Formula  Symmetry  System  Method  Remark  net magnetization [μB per atom]
CrBrI2  Amm2  -  rVV10  not the ground state  0.75
HfFe4Pt  F-43m  up-up-down-down spin configuration  LDA  -  0.00
HfMn2Ni9  P4/mmm  -0.75% uniaxial strain along [100]  PBEsol  -  0.73
MgFeO2  P4/mmm  -  PBEsol  -  1.00